Computed values

PBE gives the (110) surface of NbP [I41md] (4.7 Å film) a work function of 4.6 eV.
PBE gives a (0001) slab of hcp elemental lead [P6_3/mmc] (17.9 Å film) a work function of 3.8 eV. In experiments on Pb (Fm-3m), the work function is 4.02 eV (mean of literature values).
PBE predicts that a (111) film of TiH2 (about 10 Å thick, with F for the outermost H) has a work function of 4.0 eV.
PBEsol gives the (0001) surface of Lu [P63/mmc] (16.1 Å film) a work function of 3.4 eV. In the lab, Lu (P63/mmc) shows a work function of 3.14 eV (thermionic).
PBEsol predicts that a slab model of the (110) surface of barium yttrium niobate (about 9 Å thick, with Te for the outermost O) has a work function of 4.2 eV.
PBEsol predicts that the (110) surface of TiNbRu2 [P4/mmm] (6.5 Å film) has a work function of 4.6 eV.
MS2 predicts that a (100) slab of ordered Ta0.5Nb0.5Sb [Imm2] (9.2 Å film) has a work function of 4.6 eV.
PBEsol gives a (100) slab of LaAgSb2 [P4/nmm] (6.6 Å film) a work function of 4.1 eV.
LDA predicts that a (001) slab of ordered CoGe0.5Si0.5 [P2_1] (9.0 Å film) has a work function of 4.8 eV.
vdW-DF predicts that the (001) surface of Ag [Fm-3m] (12.2 Å film) has a work function of 4.1 eV. Experiment gives the (001) surface of Ag (Fm-3m) a work function of 4.64 eV (fcc, single crystal, (001) face).
PBE gives the (010) surface of Zr2PtNi [P21/m] (6.3 Å film) a work function of 3.8 eV.
PBE predicts that the (11-20) surface of ScInAl2N4 [R-3m] (4.6 Å film) has a work function of 4.5 eV.
WC predicts that a (11-20) slab of silicon dicarbide [P-3m1] (8.7 Å film) has a work function of 4.7 eV.
WC predicts that a (11-20) slab of AgIn [P-6m2] (9.7 Å film) has a work function of 3.8 eV.
r²SCAN gives a (001) slab of S-phase MgCuAl2 (10.6 Å film) a work function of 4.3 eV.
optB88-vdW gives a (10-10) slab of HfRe2 [P6_3/mmc] (13.6 Å film) a work function of 4.3 eV.
PBE+D3 predicts that a (111) slab of fluorite-type lutetium dihydride [Fm-3m] (8.7 Å film) has a work function of 3.1 eV.
PBEsol gives a (111) slab of Ta3Cu [Pm-3m] (7.0 Å film) a work function of 4.7 eV.
PBE predicts that a (001) slab of CoWP [Pnma] (10.1 Å film) has a work function of 4.3 eV.
PBEsol predicts that a P-for-S substitution (PS) (3-fold site) in a sheet of bismuth sulphide (16.7% P) (remark: doubtful) has a work function of 6.2 eV.
PBEsol predicts that a (100) slab of TiTa2W3 [P2/m] (11.2 Å film) has a work function of 3.9 eV.
PBEsol predicts that a (010) slab of orthorhombic nickel monogermanide [Pnma] (3.5 Å film) has a work function of 4.9 eV.
PBE gives a nanosheet of niobium(IV) selenide (under -0.75% of biaxial strain in its plane) a work function of 5.4 eV.
PBEsol gives a slab model of the (11-20) surface of LiPt (about 8 Å thick, with In for the outermost Li) a work function of 4.4 eV.